First-principles data

At the r²SCAN level, LaHgPb (space group P63/mmc) shows a volumetric mass density of 10.14 g/cc, an E_hull (compound itself excluded from the hull) of -50 meV per atom, a cohesive energy Ec of 3.08 eV atom⁻¹ and a DOS at EF of 0.05 per eV per atom.

At the r²SCAN level, Sc2Al3 (space group Fdd2) shows a volumetric mass density of 2.95 g/cc, an E_hull (compound itself excluded from the hull) of 58 meV per atom, a cohesive energy Ec of 4.22 eV atom⁻¹ and a DOS at EF of 0.72 per eV per atom.

At the r²SCAN+rVV10 level, orthorhombic SrHfO3 (space group Pnma) shows a volumetric mass density of 7.71 g/cc, an E_hull (compound itself excluded from the hull) of -51 meV per atom and a cohesive energy Ec of 7.16 eV atom⁻¹. When it is measured, the density is 7.6 g/cm³ (orthorhombic perovskite).

At the r²SCAN+U level, SrCo2(AsO4)2 (space group P-1) shows a volumetric mass density of 4.81 g/cc and an E_hull (compound itself excluded from the hull) of -10 meV per atom.